Compound  Symmetry  Case  Theory  Result
Cu3Te2  Cmcm  -  r²SCAN  density ρ 7.858 g/cm3; mean nearest-neighbour distance 2.643 Å; lattice parameter along the a axis 3.960 Å; cell length b 13.04 Å; length of lattice vector c 7.297 Å; first-shell ⟨d⟩ at the Cu site 2.842 Å
Pd6CuAuIn2  P-1  (001) biaxial strain, ε = -1.6%  HSE06  volume per atom 15.6 Å3/atom